{"compound": "half-Heusler BiCuMg", "method": "DFT (PBEsol)", "density of electronic states g(E) within roughly 0.4 eV on either side of the Fermi level [states/eV per atom]": 0.177}
{"compound": "Ca3O12Pb2SrTi2", "space_group": "P-4", "method": "DFT (PBE)", "remark": "doubtful: it includes the strain energy of another functional's geometry", "formation energy [eV atom⁻¹]": -2.41}